First-principles data

Calculations on a surface Zn atom (bonded to 4 O, and to O of the adsorbate; 1.1 Å below the adsorbate-free surface's top heavy atom) beside the adsorbed product of the step OH* + H2O2 → OOH* + H2O on ZnO(0001) (wurtzite, hydroxylated, 5.6 bridging OH/nm²) (adsorbate coverage of 0.92 per nm²) with r2SCAN ΔSCF on r2SCAN+rVV10 geometries (remark: the slab has an unscreened polarization field; the product may have lower forms) yield a final-state (screening) part of the Zn 2p3/2 shift (relative to the substrate's own line) of 0.35 eV.